{"formula": "bare tetragonal SrTiO3(001), SrO-ended", "case": "ordered monolayer of the carboxylic acid C13H26O2 (R-COOH → RCOO* + H*, R = dodecyl, H* on a surface anion), 3.3 molecules/nm², 1 per cell", "xc": "r²SCAN+rVV10 on rev-vdW-DF2 geometries", "remark": "this kind of calculation missed its lab check; such changes were mostly too negative", "work function change upon coating (vacuum level shift, no band bending) [eV]": 1.64}
{"formula": "CH2C(a) → CH2(a) + C(a), Ti5Si3(0001), Si/Ti termination", "xc": "optB88-vdW//rev-vdW-DF2", "remark": "the same calculation in rev-vdW-DF2 missed its lab check; the program warned about an electronic state; an adsorbed atom has sunk below the surface", "activation energy from the adsorbed reactant [eV]": 0.14}
{"formula": "Ru", "sg": "Fm-3m", "case": "under (001)[110] shear, all other stress components relaxed", "xc": "r2SCAN", "remark": "past the first instability in r2SCAN", "minimum Ru–Ru distance at maximum stress among atoms that are neighbors in the unstrained crystal [Å]": 2.57, "d_max(Ru–Ru) at peak stress over the neighbour pairs of the undeformed lattice [Å]": 2.95}
{"formula": "wurtzite CdSe", "case": "Rh_Cd", "xc": "r²SCAN+rVV10 with HSE06 band edges", "remark": "such peaks were too low in GaN", "emission peak energy for radiative electron capture in charge state +1 [eV]": 0.88}
{"formula": "baddeleyite (ZrO2)", "case": "H_i–Y_Zr center, charge +1, spin 1/2, about C1 symmetry, nucleus: Y with 7 O at 2.16 to 2.47 Å, part of the defect, 2.47 Å from the atom with the most spin", "xc": "DD-PBE0 on HSE06 geometries", "remark": "a lower, rearranged state exists", "atomic spin population (Voronoi partitioning) [electrons]": 0.006}
{"formula": "amorphous indium-gallium oxide (3:1 In:Ga)", "case": "nearest metal to an H on metal at an O vacancy holding one H (charge +1)", "xc": "r2SCAN", "remark": "such values missed their lab check; a learned potential made the glass; some sites aren't minima in HSE06; some sites include a lasting rearrangement of the glass", "gallium-71 quadrupolar coupling magnitude C_Q averaged across 10 sites where the atom is gallium [MHz]": 15.7, "⁷¹Ga nuclear quadrupole coupling constant C_Q (smallest absolute value, 10 sites with Ga in that position) [MHz]": 7.8, "absolute ⁷¹Ga C_Q (highest of 10 sites where that metal is Ga) [MHz]": 21.8, "1σ variability of the ⁷¹Ga QCC magnitude (C_Q) among 10 Ga sites [MHz]": 4.3, "mean ⁷¹Ga NQCC magnitude C_Q, averaged over the 7 sites bonded to 3 O and 1 H [MHz]": 15.9, "mean ⁷¹Ga NQCC magnitude C_Q, averaged over the 3 sites bonded to 4 O and 1 H [MHz]": 15.3}
{"formula": "amorphous InGaZnO4 with a surface OH density of 6.9 nm⁻²", "case": "band of the bend of OH bonded to Ga and In (the highest in wavenumber of 3 such; one mode per cell) at the reacting site after the step O-H* + AlMe3 → O-AlMe2* + CH4, cell area 1.2 nm²", "xc": "PBEsol", "remark": "such values missed their lab check in r2SCAN+rVV10; one small patch, and a learned potential made the glass; the product may have lower forms", "harmonic vibrational frequency [1/cm]": 1040}
{"formula": "reaction Mo((CH3)3CN)2(N(CH3)2)2* → Mo(CH3C(CH2)(CH3)N)((CH3)3CN)(N(CH3)2)2* + H* on Si-terminated tetragonal MoSi2(112) precovered with 4.8 H per nm²", "case": "surface cell area 1.65 nm²", "xc": "r²SCAN+rVV10//rev-vdW-DF2", "remark": "the same calculation in rev-vdW-DF2 missed its lab check on clean surfaces' barriers", "activation energy from the adsorbed reactant [eV]": 1.91, "apparent activation energy relative to the gas-phase reactant [eV]": -1.34}
{"formula": "rutile GeO2", "sg": "P42/mnm", "case": "Sc_Ge, charge -1, atom: Ge with 6 O at 1.84 to 1.93 Å, 2.9 Å from the defect", "xc": "HSE06 ΔSCF on r²SCAN geometries", "remark": "such values missed their lab check", "Ge 2p core-level shift relative to the perfect crystal [eV]": -0.51}
{"formula": "Al1 As8 Ga7", "sg": "F-43m", "case": "Ca_Ga, ordered alloy, 24g site, 4 As nearest neighbours at a mean 2.46 Å, elemental reservoirs", "xc": "HSE06", "remark": "not checked against measurements", "formation energy ΔEf with the Fermi level at the center of the bandgap [eV]": 0.58, "preferred defect charge q with the electron chemical potential at mid-gap [e]": -1, "defect formation energy of the 0 charge state for EF at the valence band edge [eV]": 1.08, "defect formation energy of the -1 charge state for EF at the valence band edge [eV]": 1.32}
{"formula": "amorphous Ga-Zn oxide (Ga:Zn = 5:1)", "case": "Ga atom (bonded to 4 O; 3.09 Å from the defect) at an O vacancy (charge +2; the missing O was bonded to 3 Ga; nearest metals Ga at 2.2 Å, Ga at 2.4 Å, Ga at 2.5 Å, Ga at 2.5 Å and Ga at 2.8 Å)", "xc": "r2SCAN", "remark": "not checked against measurements; a learned potential made the glass; includes a lasting rearrangement of the glass; without the cell's charged background, about 0.2 eV higher per unit of positive charge; with the core hole its sign may differ", "initial-state chemical shift of the Ga 1s binding energy from its mean in the defect-free film [eV]": 0.39, "initial-state gallium 1s core-electron binding energy minus that of the same atom without the defect [eV]": 0.23}
{"formula": "reaction AlH3(N(CH3)3)* → AlH2(N(CH3)3)* + H* on Al/Sc-terminated Al3Sc(111) precovered with 3.4 N(CH3)2 per nm²", "case": "surface cell area 1.16 nm²", "xc": "RPBE//rev-vdW-DF2", "remark": "the layer rearranges into a higher form than its reference, and a lower one may exist", "apparent activation energy relative to the gas-phase reactant [eV]": 1.19}